Simulation summary

With DFT-r2SCAN, we obtain for Ta3VRu2 in Cmmm a crystallographic density D_x of 14.15 g/cc, an energy relative to competing phases of -9 meV per atom, an energy of cohesion of 7.25 eV per atom and a Fermi-level density of states of 0.45 per eV per atom.